First-principles data

Ti5Mo4 (P-3m1) | PET-OMat-S (machine-learned potential) | volume per atom: 16.2 Å^3/atom
monoclinic Cd1 Cu2 O4 Sn1 (C2) | TASK | maximum local spin moment: 0.587 μ_B
tetragonal Cd3 Se1 Te2 (I4/mmm) | WC | volume per atom: 25.4 Å^3/atom
monoclinic Hg4 S1 Se1 Te2 (Cm) | GGA-PBEsol | average distance from the Hg site to its 4 nearest neighbors: 2.719 Å